[DFT-r2SCAN] MgScAg₂ [P4/mmm, tetragonal]: Debye temperature derived from elastic moduli = 278.5 K